Calculated properties

* Au1 Br3 Na4 in #65: DFT (PBEsol) calculated bandgap energy 2.40 eV
* Sb1 Sc2 Se1 in #160: PET-MAD-S 1.6 (machine-learned potential) frequency of the lowest Γ-point optical mode (negative values denote imaginary frequencies) 120.2 1/cm
* hexagonal Mn3Ge, (11-20) in-plane biaxial strain of +2.4%: DFT (r2SCAN) strain perpendicular to the (11-20) plane -0.568 %
* Ni2 Si2 Ti1 in #139: DFT (PBEsol) atomic volume 12.6 Å³ per atom